First-principles data

When Zn substituting for Ga in Ba5InGa2 (Fmmm) (1 in 8) is calculated with r²SCAN, the density of states within about 0.4 eV of the Fermi level is 1.031 states/eV per atom.